Calculated properties

- Na3RuF7 in Cm, on the lattice of Ag3RuF7: HSE06 maximum site-projected spin moment 1.381 Bohr magnetons
- ScCoF<sub>6</sub> in R-3: r²SCAN ρ<sub>calc</sub> 3.428 g/cm^3, ⟨d<sub>NN</sub>⟩ 1.921 Å, unit cell dimension a 5.167 Å, length of lattice vector c 13.69 Å, average nearest-neighbor distance at the 6-coordinate Sc site 2.024 Å
- Ga<sub>5</sub>AlP<sub>2</sub>As<sub>4</sub> in Pmm2: PBEsol mean atomic volume 21.8 Å3/atom
- TaRuCo<sub>2</sub> in P4/mmm, +2.4% uniaxial strain along [100]: LDA DOS near E<sub>F</sub> (about ±0.2 eV) 1.005 states/eV per atom, mean carrier speed at the Fermi energy 3.305 10⁵ m/s, ΔE vs. the undeformed cell 5.243 meV per atom, applied uniaxial stress (σ > 0 for tension) 5.791 GPa
- CsLiZrF<sub>6</sub> in P312, +3% biaxial strain in the (0001) plane: evGW0@r2SCAN calculated direct band gap 11.12 eV
- VCuCd2 in P4/mmm, on the lattice of VCuGa2: LDA DOS near E<sub>F</sub> (about ±0.2 eV) 0.995 states/eV per atom, mean carrier speed at the Fermi energy 2.277 10⁵ m/s, maximum site-projected spin moment 0.003 Bohr magnetons
- Pt<sub>3</sub>AuZn<sub>4</sub> in P4/mmm: PBEsol formation energy per atom -0.47 eV per atom
- FePd<sub>6</sub>Sb in P4/mmm, -1.5% biaxial strain in the (001) plane: SevenNet-0 (machine-learned potential) ΔE vs. the undeformed cell 3.386 meV per atom, mean in-plane stress (negative in compression) -2.413 GPa
- TiPt<sub>2</sub>S<sub>2</sub>Se<sub>4</sub> in P3m1, at 1 GPa: rVV10 mean atomic volume 20.8 Å3/atom
- TaFe4Zn in F-43m: HISS DOS near E<sub>F</sub> (about ±0.2 eV) 0.415 states/eV per atom, spin polarisation near the Fermi level -27.96 %, maximum site-projected spin moment 3.062 Bohr magnetons
- Lu<sub>2</sub>ScAlO<sub>6</sub> in C2/m: MACE-MPA-0 (machine-learned potential) mean atomic volume 11.3 Å3/atom
- Pt3Te4 in R-3m, on the lattice of Pb3Te4: vdW-DF-cx DOS near E<sub>F</sub> (about ±0.2 eV) 0.736 states/eV per atom
- TiNb3Co7Cu in R3m: PBEsol DOS near E<sub>F</sub> (about ±0.4 eV) 1.428 states/eV per atom
- MgAg2SiTeSe3 in Cm, Cm order with 67% unlike pairs: PET-OMAD-S (machine-learned potential) mean atomic volume 25.9 Å3/atom
- ZrIrGa<sub>5</sub> in P4/mmm: r²SCAN unit cell dimension a 4.222 Å, length of lattice vector c 6.684 Å, ρ<sub>calc</sub> 8.810 g/cm^3, ⟨d<sub>NN</sub>⟩ 2.624 Å, shortest Ir–neighbor distance in the first coordination shell 2.519 Å, longest center-to-vertex distance in the Ir coordination polyhedron 2.519 Å
- calcium orthostannate in Pbam, +3% biaxial strain in the (100) plane: rigid-ion Morse (force field) ΔE vs. the undeformed cell 17.36 meV per atom, mean in-plane stress (negative in compression) 6.739 GPa
- ZrRhGa in P-6m2: vdW-DF-C09 calculated E<sub>g</sub> 0.00 eV
- Ti<sub>3</sub>S<sub>5</sub>Te in P31m, on the lattice of Hf3S5Te: LAK (remark: doubtful) m<sub>e</sub>* 1.35 m_0
- carbon dioxide in P4<sub>2</sub>/mnm, at 2 GPa: LDA frequency of the lowest Γ-point optical mode (negative values denote imaginary frequencies) 159.8 1/cm
- La<sub>2</sub>CuN<sub>3</sub> in Immm: r²SCAN (remark: doubtful) spin polarisation near the Fermi level -50.66 %
- Cr<sub>2</sub>MoVN<sub>4</sub> in P3m1, P3m1 order with 9% unlike pairs: r²SCAN DOS near E<sub>F</sub> (about ±0.4 eV) 0.562 states/eV per atom, energy relative to the P-6m2 ordering with 18% unlike pairs 35.93 meV per atom
- AgTi<sub>4</sub> in R-3m: r²SCAN formation energy per atom 0.07 eV per atom
- MnAl<sub>2</sub>Ge in Cmcm, +3% biaxial strain in the (010) plane: SCAN+rVV10 DOS near E<sub>F</sub> (about ±0.2 eV) 0.440 states/eV per atom, spin polarisation near the Fermi level -54.98 %, maximum site-projected spin moment 0.676 Bohr magnetons
- BaAgCuSe<sub>2</sub> in Cmme: HSE06 mean atomic volume 24.7 Å3/atom